First-principles data

compound, symmetry, case, functional, remark, result
CuGaBr4, -, "sheet, +4% biaxial strain in its plane", HSE06, -, ionization potential 6.33 eV
AsBi4IO4, #12, uniaxially strained by +1.5% along [001], GGA-PBEsol, -, mean atomic volume 19.7 Å3/atom
SiS2 (silicon disulfide), #14, +1.5% biaxial strain parallel to (100), PET-OMAD-S+D3(BJ) (machine-learned potential), -, lowest zone-centre optic mode frequency (negative when imaginary) 79.61 1/cm
rock-salt BaSe, Fm-3m, -, r²SCAN, -, orientationally averaged effective hole mass (harmonic average) 0.508 m_e
NbSi2Ti, #71, -, GGA-PBEsol, -, a-axis length 3.537 Å; b-axis length 4.479 Å; cell length c 7.504 Å; crystallographic density D_x 5.502 g/cm^3; average nearest-neighbor distance ⟨d_NN⟩ 2.566 Å
In4Ga2PAs5, P3m1, -, r²SCAN, -, calculated smallest valence-to-conduction band gap at the same k-point 0.215 eV
CGeSi2, #156, -, PET-OMAD-S (machine-learned potential), -, mean atomic volume 15.0 Å3/atom
Al2As3GaInP, #38, -, GFN1-xTB (tight binding), -, mean atomic volume 22.9 Å3/atom
AlO3V, #148, -, r²SCAN, doubtful: it includes the strain energy of another functional's geometry, formation energy -2.99 eV atom⁻¹
C2Ge2PbSi3, #156, -, rev-vdW-DF2, -, density of electronic states g(E) within roughly 0.2 eV on either side of the Fermi level 0.187 states/eV per atom
cubic strontium titanium oxide, -, uniaxially strained by -1.2% along [110], rigid-ion Morse (force field), -, strain energy per atom 1.417 meV atom⁻¹; uniaxial stress (tension positive) -3.158 GPa
Co2InSb, #4, -, r²SCAN, -, density of electronic states g(E) within roughly 0.2 eV on either side of the Fermi level 0.401 states/eV per atom; spin polarization around the Fermi energy 1.93 %; maximum local spin moment 1.337 Bohr magnetons
MnOsWZr, #119, -, PW91, -, density of electronic states g(E) within roughly 0.4 eV on either side of the Fermi level 0.837 states/eV per atom; maximum local spin moment 1.129 Bohr magnetons
BaSi2 (barium disilicide), #191, uniaxially strained by -1% along [1-100], MACE-MPA-0 (machine-learned potential), -, strain energy per atom 0.299 meV atom⁻¹; uniaxial stress (tension positive) -0.368 GPa
Cd5Se2Te3, I-4m2, -, LDA, -, orientationally averaged effective hole mass (harmonic average) 0.106 m_e
AgTi2, #139, -, r²SCAN, -, lowest zone-centre optic mode frequency (negative when imaginary) 127.8 1/cm
Ti2PdPtGeSi, Pmm2, -, GGA-PBE, -, mean atomic volume 17.4 Å3/atom
Mg3O4Zn, #221, -, PET-OMAD-S (machine-learned potential), -, θ_D from elastic constants 788.6 K
C2GeZnZr4, #187, uniaxially strained by +2.4% along [11-20], GGA-PBE, -, cell length c 14.02 Å; crystallographic density D_x 6.391 g/cm^3; average nearest-neighbor distance ⟨d_NN⟩ 2.456 Å; minimum distance from C to its nearest neighbors 2.286 Å; maximum first-shell bond length around carbon 2.329 Å; mean ε_trans -0.655 %
HgMg3S2Se2, P3m1, -1% biaxial strain in the (11-20) plane, TPSS, -, mean atomic volume 25.6 Å3/atom
TlBiMo2O6, Pmm2, -, r²SCAN, -, calculated bandgap 0.00 eV
PdBr2, R-3m, -, LDA, doubtful: the cell is unstable against strain in DFT, incompressibility 50 GPa
Co2Pd2RuSi5, #99, -, GGA-PBEsol, -, mean atomic volume 12.2 Å3/atom
B6N5P, #189, 6 GPa, rev-vdW-DF2, -, relative volume change -10.97 %
LaYAl2O6, I-42m, -, MACE-MPA-0 (machine-learned potential), -, lowest zone-centre optic mode frequency (negative when imaginary) -138.7 1/cm
Ti6AlSiC4, P-6m2, -, optB88-vdW, -, mean atomic volume 12.4 Å3/atom
CoGe4Ni, #166, constrained to the RuNiGe4 lattice, WC, -, density of electronic states g(E) within roughly 0.2 eV on either side of the Fermi level 0.406 states/eV per atom
scheelite-type zirconium orthosilicate, -, -, GGA-PBEsol, doubtful, average electron effective mass 3.42 m_e
BeSc2P2S, P-6m2, at 1.5 GPa, GGA-PBE, -, average electron effective mass 0.59 m_e
Al2GaN4Sc, #111, -, PET-OMat-S (machine-learned potential), without LO-TO splitting, ω_max(Γ) 685 1/cm
HfNb2O9Pb3, #65, +1% biaxial strain parallel to (100), PET-MAD-S 1.6 (machine-learned potential), -, mean atomic volume 13.7 Å3/atom
S4Sn3Te4Ti, #12, "[100], [010] shear strain component = +5.4%", optB88-vdW, -, density of electronic states g(E) within roughly 0.4 eV on either side of the Fermi level 0.425 states/eV per atom; strain energy per atom 5.263 meV atom⁻¹; tangential stress 1.057 GPa